- Mg<sub>2</sub>CdZnTe<sub>4</sub> (P-4m2, tetragonal): DFT-PBEsol formation energy per atom -0.59 eV per atom